[r²SCAN] wurtzite ZnO (P6₃mc), Al–Cu complex (Al_Zn–Cu_Zn), charge 0, C1 symmetry, local vibrational mode: the 2nd highest of 7, mainly a stretch of O-Al (remark: the structure may be metastable in r2SCAN): fraction of the mode's kinetic energy on one O atom 1.79 Å from the defect Al atom = 0.41, kinetic energy distribution (KED) fraction for the Al atom in the defect = 0.38, kinetic energy distribution (KED) fraction for the more strongly contributing of 2 O atoms located 1.80 Å from the defect Al = 0.10, KE(O)/KE(mode) for O at 1.80 Å from defect Al (lower ratio of 2 such atoms) = 0.04, tilt of the defect Al atom's oscillation direction away from the c-axis = 66 deg
[r²SCAN] wurtzite GaN (P63mc), B on Ga's site next to interstitial Be, charge 0, C1 but nearly Cs symmetry, local vibrational mode: the 11th highest of 13, in a phonon gap: kinetic energy distribution (KED) fraction for the Be atom in the defect = 0.23, kinetic energy distribution (KED) fraction for the more strongly contributing of 2 N atoms located 1.52 Å from the defect B = 0.21, KE(N)/KE(mode) for N at 1.52 Å from defect B (lower ratio of 2 such atoms) = 0.20, kinetic energy distribution (KED) fraction for the B atom in the defect = 0.11, fraction of the mode's kinetic energy on one N atom 1.43 Å from the defect B atom = 0.05, tilt of the defect Be atom's oscillation direction away from the c-axis = 90 deg